Simulation summary

formula  case  functional  computed band gap E_g [eV]
Se4 Sn1 Ti1  two-dimensional (2D) nanosheet  PW91  0.00